We ran DFT-r2SCAN on MgPd9Sb2 (P4/mmm) and found that its computed E_g^SOC is 0.00 eV. When La3Pt2Ga3 (Cmcm) is calculated with DFT-r2SCAN, the computed E_g^SOC is 0.00 eV. When Ca3PtAl3Sn2 (P-62m) is calculated with DFT-r2SCAN, the computed E_g^SOC is 0.00 eV. We ran DFT-r2SCAN on CaHf2Zn9 (R-3m) and found that its computed E_g^SOC is 0.00 eV. We ran DFT-r2SCAN on Sc2SbN (P4/nmm) and found that its computed E_g^SOC is 0.00 eV. We ran DFT-r2SCAN on SrPdSn2Ge (I4mm) and found that its computed E_g^SOC is 0.00 eV. When SnSb11 (P3m1) is calculated with r2SCAN+rVV10, the computed E_g^SOC is 0.00 eV. We ran DFT-HSE06 on Sr2AgBi2 (C2/m) and found that its computed E_g^SOC is 0.00 eV.